{"formula": "GaInMgO4", "sg": "Imma", "xc": "DFT-LDA", "average electron effective mass [m0]": 0.26}